DFT results

At the GGA-PBE level, LaYTaNbO8 (space group C2) (remark: doubtful: it includes the strain energy of another functional's geometry) shows a ΔH_mix relative to LaYNb₂O₈ (C2) and LaYTa₂O₈ (C2) of 0.680 meV per atom.